Computed values

sublimation 1/2 Al2(NMe2)4(Me)2(s) → AlC5H15N2(g), ordered P21/c representation of a disordered molecular crystal, 4-formula-unit primitive cell, hypothetically packed as in the analogous Ga compound
functional: rev-vdW-DF2
remark: this method missed its lab check on differences between like compounds; probably too high, as the crystal has no thermal expansion or disorder
entropy change from crystal to vapour at 298 K and a pressure of 1 bar: 221 J/(mol K)

Ir(acac)(CO)₂* → Ir(CH₃C(O)CC(CH₃)O)(CO)₂* + H* on Ir(211) with 7.7 preadsorbed CO per nm², 1.82 nm² cell, acac: acetylacetonate
functional: r2SCAN+rVV10//rev-vdW-DF2
remark: the same calculation in rev-vdW-DF2 missed its lab check on clean surfaces' barriers; the barrier may be far too high, as the path may not begin at the reactant's lowest pose
saddle-point energy with respect to the gaseous reactant: -1.98 eV
transition-state energy relative to that on the clean surface, both referenced to the gas phase: 2.01 eV

the aqueous cleavage of the Si-P bond of SiF3-PH2 (a cluster model of phosphorus-doped silicon) by HF, 3 further explicit waters, etchant at 1 mol/L, associative path
functional: r2SCAN-D4/SMD//B3LYP-D4
remark: this method missed its lab check; the change with temperature is unreliable
log10 of the reaction rate per bond in 1/s from the Eyring equation at 80 °C with 1 M etchant: 6.7

B-diniobium pentoxide [C2/c], Znᵢ center
functional: HSE06 hybrid DFT
remark: a lower state may be missing; the host's gap is unsure; this method missed its lab check
transition level ε(+2/+1) measured down from the CBM: 0.28 eV

the reaction CH2NH2* → CH2* + NH2* on Co/Si-terminated CoSi2(110)
functional: harmonic transition-state theory on optB88-vdW//rev-vdW-DF2
remark: the same calculation in rev-vdW-DF2 missed its lab check on barriers
log10 of the forward rate constant in s⁻¹ at 200 °C: 3.8
log10 of the forward rate constant in s⁻¹ at 300 °C: 5.5
log10 of the forward rate constant in s⁻¹ at 400 °C: 6.7
common logarithm of the rate constant of the back reaction in s⁻¹ per site, at 300 °C and unit coverages: -3.0

bare GaN(10-10), etch step *NH2 + *NH → *N + NH3(g) (NH3 forming from NH2 and a neighbouring NH; once the site has reacted with 3 HBr), 0.99 nm² cell
functional: HSE06-D3(BJ)//r2SCAN+rVV10
remark: not checked against measurements; the initial surface may have a lower form
energy change on reaction to the separated products: 4.08 eV
ΔE to the adsorbed products, before desorption: 2.73 eV

amino-functionalized m-HfO₂(001) with bridging NH₂ at 3.8 per nm² and bridging OH at 3.8 per nm², one impact of a neutral 25 eV Ar atom, normal incidence, aimed 0.1 Å from the highest Hf atom, on a line passing 1.90 Å from H 1.2 Å above the top and 1.82 Å from N 0.4 Å above the top, slab at 0 K
functional: r2SCAN molecular dynamics
remark: one trajectory, not a mean
kinetic energy of the retained atoms at the end of the 145 fs run: 4.96 eV
increase in potential energy at the end of the 145 fs run: 7.45 eV
energy extracted by the damping forces emulating the rest of the solid over the whole 145 fs run: 0.23 eV

cleavage of AlI₃* into AlI₂* and I* on the (111) face of Al/Sc-terminated Al₃Sc predosed with 2.5 acac per square nanometre, 2.03 nm² cell, acac: acetylacetonate
functional: optB88-vdW//rev-vdW-DF2
remark: the same calculation in rev-vdW-DF2 missed its lab check on clean surfaces' barriers; the layer rearranges into a higher form than its reference, and a lower one may exist; the clean surface's cell may differ in width
transition-state energy relative to that on the clean surface, both referenced to the gas phase: 0.73 eV

amorphous SiO₂ with a surface OH density of 4.1 nm⁻², C atom (in C2H5OSb; bonded to 2 H, O and C) of the adsorbed product of the step O-H* + O-Sb(OEt)2* → (O)2Sb(OEt)* + EtOH (earlier: Sb(OEt)3 binds at O-H and loses OEt as EtOH), surface coverage 0.69 nm⁻²
functional: r2SCAN ΔSCF on r2SCAN+rVV10 geometries
remark: its lab check passed, but had no case like this; one small patch, and a learned potential made the glass; the surface is metastable, as it has a lower form; the product may have lower forms; less sure, as electrons probably drifted into a level that the hole pulls down
BE(C 1s) relative to E_vac of the surface prior to adsorption (single-line experimental calibration): 291.71 eV

polar Pca2_1 ZrO₂(001) slab between two RuAl(110) electrodes held at the same potential, 8 cation planes thick, CsCl-type RuAl strained to fit the film, abrupt single-domain model, polarization counted from cubic fluorite, polarized from bottom to top, with one O moved from the film's outermost layer into the electrode at the top interface, one per 80 Å², neutral cell
functional: r2SCAN+rVV10
remark: not checked against measurements
relaxed d_min(vac–Zr): 1.60 angstrom
relaxed d_min(vac–Ru): 2.40 angstrom
relaxed d_min(vac–O): 1.95 angstrom
nearest Ru distance from the moved O, relaxed geometry: 2.08 angstrom
nearest Al distance from the moved O, relaxed geometry: 1.85 angstrom

RuTi [Pm-3m], cleavage along the (110) plane, cleavage across an interplanar gap of 2.17 Å, exposing Ru and Ti atoms on each side
functional: r2SCAN meta-GGA
remark: not checked against measurements
relaxed work of separation W_sep in the 1×1 surface cell (both surfaces combined): 5.59 J m⁻²
unrelaxed work of separation (both surfaces combined): 5.89 J m⁻²
theoretical cohesive strength for rigid-block separation: 36.7 GPa
opening displacement at peak traction: 0.6 angstrom
unrelaxed work of separation per bond broken: 0.61 eV

Rh(CH₂CHCH₂)(CO)₂(ads) → Rh(CH₂CHCH)(CO)₂(ads) + H(ads) on Rh(111) at a H precoverage of 9.9 nm⁻², A = 1.01 nm²
functional: rev-vdW-DF2
remark: the barrier may be too high, as the path starts above the reactants' lowest state
C-H separation at the saddle point for the dissociating bond: 1.61 angstrom
absolute value of the transition-state imaginary frequency, frozen slab: 757 cm^-1
Bader charge on the adsorbate in the transition state (net): -0.39 e
zero-point energy correction to the forward activation energy: -0.17 eV

reaction MoCl5(g) + 9 SiH2I2(g) → MoSi2(s) + 9/2 SiI4(g) + 5/2 SiCl2(g) + 9 H2(g)
functional: ωB97M(2) with measured sublimation enthalpies and rev-vdW-DF2's formation energy of the solid
remark: the same calculation in ωB97M-V missed its lab check
heat of reaction at 298 K (ΔH): -2.44 eV

amorphous Ga-Zn-O with Ga:Zn = 2:1, Ga atom (bonded to 4 O at 1.81 to 1.87 Å) (the 2nd highest in coupling of 4 such), pristine, quenched model 6
functional: r2SCAN with semicore states
remark: such values missed their lab check; a learned potential made the glass
⁷¹Ga quadrupole coupling C_Q (eQV_zz/h): -14.9 MHz

vapor-phase ligand metathesis of TiH₂I₂ with AlH₃ giving TiH₃I and AlH₂I
functional: CCSD(T)//ωB97X-D3(BJ)
remark: not checked against measurements
enthalpy change of the reaction at 298 K: 57.8 kJ mol⁻¹

Ge–Ge bond-breaking reaction between water and GeH(GeH₃)(OH)-GeH₃ (a cluster representing germanium) under aqueous conditions with H₃PO₄ as the assisting species, 3 added explicit waters, c(etchant) = 1 mol/L, direct no-adduct path instead of the lowest path located
functional: PBE0-D3(BJ)/SMD//B3LYP-D4
remark: this method missed its lab check; the vibrations don't confirm a saddle; ωB97M-V's barriers for Ge and SiGe are far above those from measured etch rates
Gibbs free energy barrier at 25 °C (largest rise from the reactants or any preceding minimum): 147.9 kJ mol⁻¹